At the r²SCAN level, Cs₂Rb₃CuSb₂ (R3m) shows an electron effective mass of 0.22 electron masses.
According to vdW-DF2, Cl substituting for Te (next to 4 Hg) in HgZnTe2 (P3m1) (1 in 16) has a substitution energy of -0.66 eV.
According to r2SCAN+rVV10, the ordered In₀.₅Ga₀.₅S(010) surface (P2₁/m) (11.0 Å thick film) has a computed smallest direct gap of 1.697 eV.
According to PET-OMat-S (machine-learned potential), half-Heusler TaCoSn (F-43m) has a bulk modulus of 166 GPa.
At the r2SCAN+SOC level, Ba₂Sr₂Bi₂S (I4/mmm) shows a volume of 40.4 Å³ per atom.
According to WC, the (001) surface of RhNi4Cu4 (I4/mmm) (7.0 Å film) has a density of states within about 0.2 eV of the Fermi level of 1.326 states/eV per atom and a largest spin moment on one atom of 0.425 μB.
At the HSE06 level, a substitutional Pd impurity at the Si site (PdSi) (site 3 of 3) in barium silicide (Pnma) (site fraction 1/16) shows a computed widest gap near the Fermi level of 0.474 eV and a computed gap between filled and empty levels of 0.206 eV. Measurements on undoped BaSi2 (orthorhombic BaSi2 type, Pnma) find a band gap of 1.3 eV (300 K, indirect).
According to HSE06, Cs₂KCrBr₆ (Fm3̄m) has a magnetic moment of 0.30 μB per atom.
At the SOGGA level, a neutral Pt interstitial (Ptᵢ) in ScPtGe (Pnma) (supercell size: 24 atoms) shows a density of states within about 0.4 eV of the Fermi level of 0.376 states/eV per atom.
At the mBEEF level, MgZrPd₂ (Fm3̄m) shows a volume of 17.1 Å³ per atom.
According to MACE-MPA-0 (machine-learned potential), a neutral Ga-on-In antisite (GaIn) (site 2 of 3) in ordered Sc₀.₁₂₅In₀.₇₅Ga₀.₁₂₅N (C2/m) (32-atom supercell, elemental reference states) has a formation energy of -0.44 eV.
At the PBEsol level, the CePtIn(101̄0) surface (P6̄2m) (13.0 Å thick film) shows a density of states within about 0.2 eV of the Fermi level of 3.064 states/eV per atom.
According to HSE06, a substitutional Zr impurity at the Sc site (ZrSc) in Sc₂CuAl (P4/mmm) (Zr doping level: 6.25%) has a density of states within about 0.4 eV of the Fermi level of 0.493 states/eV per atom.
According to HSE06, the (010) surface of In3AsS3 (Cm) (4.0 Å film) has a mean distance to the nearest neighbour of 2.486 Å, a distance between the film's outermost nuclei of 3.118 Å and a shortest distance between two atoms of 2.357 Å.
At the r2SCAN+D3(BJ) level, a substitutional Sn impurity at the In site (SnIn) (site 1 of 4) in ordered InTe₀.₅Se₀.₂₅S₀.₂₅ (R3m) (site fraction 1/16) shows a substitution energy of 1.25 eV.
At the r²SCAN level, a (001) thin film of BaRhIn₂ (approx. thickness 8 Å, Mg instead of the outermost In) shows a density of states within about 0.2 eV of the Fermi level of 0.530 states/eV per atom.
At the PBEsol level, Au₃VSe₄ (P4̄3m) (remark: doubtful) shows an electron effective mass of 0.50 electron masses.
According to HSE06, the (11-20) surface of Eu2O2S (P-3m1) (5.8 Å film) (remark: doubtful) has an electron affinity of 3.32 eV.
At the r²SCAN level, a substitutional Pb impurity at the Sn site (PbSn) in rock salt tin(II) selenide (Fm3̄m) (site fraction 1/16) shows a computed gap between filled and empty levels of 0.000 eV.
At the r²SCAN level, the (11-20) surface of BaAgBi (P-6m2) (12.2 Å film) shows a work function of 3.31 eV.
According to PET-OMat-S (machine-learned potential), a substitutional I impurity at the Te site (ITe) in Zr₃Te₂ (I4/mmm) (site fraction 1/10) (remark: doubtful: it includes the strain energy of another functional's geometry) has a substitution energy of 0.56 eV.
At the PBEsol level, the (10-10) surface of CeSn (P63/mmc) (7.5 Å film) shows a surface energy of 0.73 J/m².
According to optB88-vdW, Mg₇Sn (I4/mmm) has a computed band gap of 0.00 eV.
According to PBEsol, a substitutional Pb impurity at the Bi site (PbBi) (4-fold site) in Ba₂Pd₄SbBi₃ (C222) (site fraction 1/9) has a substitution energy of 0.24 eV.